Simulation summary

When Mg on Al's site next to Mg on Al's site in alpha-Al2O3 (space group R-3c) (charge -1, spin 1/2, about C1 symmetry, nucleus: Al with 6 O at 1.83 to 2.01 Å, 1.83 Å from the atom with the most spin) is calculated with DD-PBE0 on HSE06 geometries (remark: the isotropic part lacks core polarization), the isotropic ²⁷Al hyperfine coupling a is -25.5 MHz and the axial ²⁷Al hyperfine coupling b (A∥ = a + 2b) is 1.21 MHz. When interstitial Li at the C core of the Frank partial of vacancy type in SiC (space group P63mc) (4H polytype, Burgers vector 1/4[0001], line along ⟨11-20⟩, fault plane (0001), lowest core structure found, one defect per 12.3 Å of line) is calculated with r2SCAN (remark: this method missed its lab check in Si), the binding energy to the dislocation (positive if they attract, Fermi level 0.57 eV above the valence band) is 1.27 eV and the binding energy to the dislocation (positive if they attract, Fermi level 1.74 eV above the valence band) is 2.16 eV. We ran ωB97X-D3(BJ) on the oxidative addition reaction Pt(CH3)2(CO) + Cl2 → Pt(CH3)2Cl2(CO) in the gas phase and found that its Cl-Cl distance (broken bond, in the product) is 4.58 Å, its Cl-Cl Mayer bond order (broken bond, in the product) is 0.12, its Pt-Cl distance (new bond in the product) is 2.29 Å, its Pt-Cl Mayer bond order (new bond in the product) is 0.81 and its Hirshfeld charge on the Pt in the product is 0.49 e. We ran r²SCAN + transition-state theory with a kT/h prefactor on an intact Si-O bond near the interface of m-HfO2(001) on amorphous SiO2 (0.6 Å into the amorphous SiO2 from interface 1, total charge 0, reaction: Si-O + NH3 → Si-NH2 + H-O) (remark: one path at one site in one model; the bonds that change differ from those named; more than one step, with one saddle converged; not checked against measurements) and found that its log10 of the zero-point-corrected forward rate per second (at 125 °C) is -6.0, its log10 of the zero-point-corrected forward rate per second (at 400 °C) is 1.9, its log10 of the zero-point-corrected reverse rate per second (at 125 °C) is -2.3 and its log10 of the zero-point-corrected reverse rate per second (at 400 °C) is 4.1. When a pair made of Al replacing Zr and Ta replacing Zr in monoclinic O2Zr (charge 0, atom: Ta with 7 O at 1.94 to 2.29 Å, part of the defect) is calculated with r²SCAN ΔSCF (remark: such values missed their lab check, which had only other elements; the frozen core may make Ta's shifts 10 to 20% too large), the core-level Ta 4f binding-energy shift (relative to Ta on Zr's site at charge +1) is -0.40 eV, the initial-state part of the Ta 4f shift (relative to Ta on Zr's site at charge +1) is -0.41 eV and the final-state (screening) part of the Ta 4f shift (relative to Ta on Zr's site at charge +1) is 0.01 eV. When a pair made of B replacing Ge and a Si-site vacancy in zinc-blende GeSi (chemically ordered alloy, defect charge +1, point group C_3v) is calculated with r2SCAN, the mean distance from B to 3 Si neighbours (for the defect's B, 64-site cell, one k-point) is 2.035 Å and the net spin moment is 0 μB. When the reaction MoF6(g) + 3/2 H2(g) + NH3(g) → MoN(s) + 6 HF(g) is calculated with r²SCAN+rVV10//rev-vdW-DF2 (remark: this method missed its lab check, putting depositions too far uphill), the electronic reaction energy is 1.36 eV, the reaction free energy with each gas at 1 bar (200 °C) is -0.27 eV, the reaction free energy with each gas at 1 bar (300 °C) is -0.62 eV and the reaction free energy with each gas at 1 bar (400 °C) is -0.97 eV. When an O atom (bonded to 1 Ga and 3 Zn; 2.87 Å from the defect) at an O vacancy holding one H (charge +1; as H on metal; the missing O was bonded to 1 Ga and 2 Zn; nearest metals Ga at 1.7 Å, Zn at 2.0 Å, Zn at 2.1 Å, Ga at 3.0 Å and Zn at 3.4 Å) in amorphous Ga-Zn oxide (Ga:Zn = 1:2) is calculated with r2SCAN (remark: such values missed their lab check; a learned potential made the glass), the quadrupole coupling C_Q of ¹⁷O is -2.60 MHz and the field-gradient asymmetry η is 0.30. We ran HISS on Cd replacing In in bixbyite In2O3 (on In bonded to 6 O at 2.19 Å on average, magnetization 1 μB per cell at charge 0 and 0 μB per cell at charge -1) (remark: the host also self-traps holes; from an extrapolated curve; such barriers missed their lab check, and real ones can be far lower) and found that its classical capture barrier from the configuration-coordinate curves (hole capture at charge -1) is 0.07 eV. We ran r²SCAN+rVV10 on antipolar orthorhombic ZrO2 (space group Pbca) in which yttrium substitutes for 6.25% of the cations and chlorine for 3.12% of the anions (0 GPa, Zr30Y2O62Cl2 quasirandom supercell, single configuration) and found that its effective coordination number of Cl is 3.2 and its mean bond length of Cl is 2.524 Å. We ran r2SCAN on Al on Zr's site next to W on Hf's site in HfZrO4 (space group Pc) (an ordered alloy, in its lowest form at each charge) (remark: the supercell may bias an open shell's anisotropy; not checked against measurements) and found that its slope of the formation energy with tensile biaxial strain in the (001) plane (charge 0) is 179 meV/% and its slope of the formation energy with tensile strain under uniaxial stress along [100] (charge 0) is 40 meV/%. When a Ga atom (bonded to 4 O at 1.82 to 1.90 Å) in amorphous oxide with a metal composition of In:Ga:Zn = 1:1:2 (defect-free, melt-quenched sample 8) is calculated with r2SCAN (remark: such values missed their lab check; a learned potential made the glass), the quadrupole coupling C_Q of ⁷¹Ga is 10.5 MHz and the field-gradient asymmetry η is 0.68. We ran r²SCAN with a full core hole on an O atom (neighbours Ga at 1.86 Å (which has 4 O), Ga at 1.91 Å (4 O), Ga at 1.93 Å (4 O)) in amorphous oxide with a metal composition of In:Ga:Zn = 1:3:2 (pristine structure from quench run 5, 1 eV line broadening, absolute energy scale set by the measured peak of ZnO) (remark: such values missed their lab check; a learned potential made the glass) and found that its onset of the O K-edge absorption (where the cross-section reaches 0.25 Mb) is 533.07 eV, its centroid of the O K-edge absorption (over 528 to 548 eV) is 538.74 eV, its peak energy of the O K-edge absorption (1st of 3 peaks) is 534.9 eV, its peak energy of the O K-edge absorption (2nd of 3 peaks) is 537.5 eV and its peak energy of the O K-edge absorption (3rd of 3 peaks) is 543.9 eV. When P replacing O in α-quartz O2Si is calculated with r2SCAN (remark: this charge state isn't settled), the distance from the P atom to its nearest neighbour, O (charge +4) is 1.73 Å and the displacement of the P atom from the lattice site (charge +4) is 1.52 Å. When the reaction Si-C + HCl → Si-Cl + H-C of one molecule with one Si-C bond in hydrogenated amorphous silicon carbide (SiC:H) with 42% H (modelled as Si40C44H60) (at one 1.89 Å bond picked for a low product, with the attacked Si bonded to 4 C, and the leaving C to 1 H and 3 Si at angles of 84°, 113° and 116° to the bond) is calculated with r²SCAN on r²SCAN+rVV10 geometries (remark: the same calculation in r2SCAN+rVV10 missed its lab check on reaction energies; the glass is a bond-switching model), the reaction energy (from the free gas and the empty glass, negative if favourable) is -1.33 eV. When inward diffusion of N at the Sc-terminated ScSi(010) surface (axes c < a < b, the most weakly bound atom of an adsorbed layer of 5.2 N atoms/nm² (3 per cell), with the others left on the surface, from its most stable site up to 2.15 Å deep to that 2.15 to 4.3 Å deep) is calculated with BEEF-vdW on rescaled rev-vdW-DF2 geometries (remark: not checked against measurements; not the effective barrier, as the route passes a lower minimum that would trap the atom), the energy of the saddle point relative to the starting site (without zero-point energy) is 0.61 eV.